Within LAK on r²SCAN geometries, an O atom (bonded to 1 In, 1 Ga and 2 Zn; 3.34 Å from the defect) at an O vacancy holding one H (charge -1; as H on metal; the missing O was bonded to 1 Ga and 2 Zn; nearest metals Ga at 1.8 Å, Zn at 2.3 Å, Zn at 2.7 Å, In at 3.1 Å and Ga at 3.8 Å) in low-density amorphous InGaZnO$_{4}$ (4.75 g/cm³) (remark: such values missed their lab check; a learned potential made the glass; metals trap two of the electrons, and in HSE06 such forms are almost never as stable as charge +1) is found to have a quadrupole coupling C_Q of ¹⁷O of 2.66 MHz.